Simulation summary

compound	space group	theory	volume per atom [Å³/atom]
AlGa5N6	Cm	SevenNet-l3i5 (machine-learned potential)	12